Simulation summary

| Formula | Case | Method | Remark | Adsorption-induced change in zero-point energy [eV] | net Bader charge of the adsorbate [e] | Work function change upon adsorption at one adsorbate per 1.49 nm² [eV] | Wavenumber of the stiffest harmonic adsorbate mode [cm-1] |
|---|---|---|---|---|---|---|---|
| Al(iPr-amd)(C2H5)2 adsorbed on Al-terminated NiAl(100) | iPr-amd: N,N'-diisopropylacetamidinate | rev-vdW-DF2 | a bond is so stretched that an adsorbate may be little more than its pieces | -0.02 | -2.91 | -0.80 | 3079 |